First-principles data

a Ge dangling bond (backed by two O and one Ge) with Sb in place of the Ge near the interface of GeO2 on Ge(001) (model 2), 1.2 Å into the amorphous GeO2 from interface 1
functional: HISS
remark: one site in one model; shallow levels aren't counted
stable charge across the gap of Ge: 0.00 e